compound, functional, remark, result
NHN(ads) → NH(ads) + N(ads) on the Ru(10-11) surface, harmonic transition-state theory on RPBE//rev-vdW-DF2, -, "log10 of the forward rate constant in s⁻¹ (200 °C) 8.4; log10 of the forward rate constant in s⁻¹ (300 °C) 9.3; log10 of the forward rate constant in s⁻¹ (400 °C) 9.9; log10 of the backward rate constant in s⁻¹ (300 °C, per site at unit coverages) -5.5"
CH₃CH(CH₂)OH(ads) → CH₃C(CH₂)OH(ads) + H(ads) on the Mo(110) surface, harmonic transition-state theory on r²SCAN+rVV10//rev-vdW-DF2, the same calculation in rev-vdW-DF2 missed its lab check on barriers, "log10 of the forward rate constant in s⁻¹ (200 °C) 11.5; log10 of the forward rate constant in s⁻¹ (300 °C) 11.7; log10 of the forward rate constant in s⁻¹ (400 °C) 11.9; log10 of the backward rate constant in s⁻¹ (300 °C, per site at unit coverages) 5.6"
Rh(c-CCHCHCHCH)(C₂H₄)₂* → Rh(C₂H₄)₂* + c-CCHCHCHCH* on Rh(211), harmonic transition-state theory on r²SCAN+rVV10//rev-vdW-DF2, "the same calculation in rev-vdW-DF2 missed its lab check on barriers; no saddle, and the path may rise further; the slab's lower magnetic state isn't used", log10 of the forward rate constant in s⁻¹ (200 °C) 4.7; log10 of the forward rate constant in s⁻¹ (300 °C) 6.3; log10 of the forward rate constant in s⁻¹ (400 °C) 7.5